First-principles data

Task: estimate the DFT-r2SCAN result for tetragonal OsCs3F7 [P4/mbm].
Answer: magnetisation 0.10 T

Task: estimate the DFT-r2SCAN result for orthorhombic In2Zn3Y3 [Cmcm].
Answer: magnetisation 0.038 T and spin polarisation at Fermi level 22 %

Q: What does DFT-r2SCAN give for orthorhombic GdLa7O12 [I212121]?
A: The magnetisation is 0.23 T.

Q: What does DFT-r2SCAN give for tetragonal CoFe7 [P4/mmm]?
A: The magnetisation is 2.55 T and the spin polarisation at Fermi level is -60 %.

Q: What does DFT-r2SCAN give for orthorhombic IrRhNiNb [Pmmm]?
A: The magnetisation is 0.14 T and the spin polarisation at Fermi level is -44 %.

Q: What does DFT-r2SCAN give for ScMgGe [P-62m]?
A: The magnetisation is 0.19 T and the spin polarisation at Fermi level is 41 %.

Task: estimate the DFT-r2SCAN result for monoclinic Pt2Y6S [P21/c].
Answer: magnetisation 0.058 T and spin polarisation at Fermi level 9 %

Q: What does r²SCAN+U give for rhombohedral PaCo2AcO6 [R-3]?
A: The magnetisation is 0.45 T.

Q: What does DFT-r2SCAN give for orthorhombic Sc3BBi [Cmmm]?
A: The magnetisation is 0.065 T and the spin polarisation at Fermi level is -11 %.

Task: estimate the DFT-r2SCAN result for VFe4Ge [C2/m].
Answer: magnetisation 1.30 T and spin polarisation at Fermi level -27 %

Task: estimate the r²SCAN+rVV10 result for rhombohedral EuCaAsCl [R3m].
Answer: magnetisation 0.75 T and spin polarisation at Fermi level 99 %

Q: What does DFT-r2SCAN give for cubic Cr4BeCuS8 [F-43m]?
A: The magnetisation is 0.55 T and the spin polarisation at Fermi level is 96 %.